Simulation summary

NiFe7 (Pmmm), under biaxial strain of +2% in the (100) plane by GGA-PBEsol => N(E) within ~0.2 eV of E_F 1.104 states/eV per atom, spin polarisation near the Fermi level -13.80 %, largest local magnetic moment (spin contribution) 2.578 Bohr magnetons, half-trace of the in-plane stress tensor (compression negative) 4.059 GPa
WMoGe4 (Cmmm), at 4 gigapascals by GGA-PBEsol => mean atomic volume 14.6 Å3/atom
AlIn4N3Sb2 (Imm2) by HSE => mean atomic volume 20.9 Å3/atom
Au12Mn3Sc (P4/mmm) by GGA-PBEsol (remark: not the ground state) => magnetic moment 0.83 Bohr magnetons per atom
CrMo2W2C5 (Pm), Amm2 ordered phase, 0% dissimilar pairs by mBEEF => N(E) within ~0.4 eV of E_F 0.226 states/eV per atom
NbZrO4 (R-3m), -1% strain applied along the [0001] axis by r²SCAN => N(E) within ~0.2 eV of E_F 1.022 states/eV per atom, energy relative to the unstrained structure 0.303 meV/atom, longitudinal stress in uniaxial tension (+) or compression (−) -1.292 GPa
C2N2S2Se (Pnma), under biaxial strain of +2.4% in the (001) plane by r2SCAN+D3(BJ)-ATM => electron effective mass 0.81 m₀
Zn2CdMg2O5 (I-4m2) by GGA-PBEsol => second-order elastic constant C13 115.2 GPa, second-order elastic constant C33 145.7 GPa, second-order elastic constant C44 53.54 GPa, ν_H 0.373, v_L (polycrystal) 5.961 km/s, polycrystalline shear wave velocity 2.682 km/s
PdNi3 (I4/mmm), spin-polarized, FM by HSE (remark: doubtful) => formation energy -0.14 eV/atom
IrCo4Ti (F-43m) by MACE-MPA-0 (machine-learned potential) => mean atomic volume 12.3 Å3/atom
Ga3Ca3Si2SbO14 (P321), under biaxial strain of -1.5% in the (0001) plane by DD-RSH-CAM => calculated minimum direct band gap 7.621 eV
SnGaKS4 (I-4) by SCAN => electron effective mass 0.48 m₀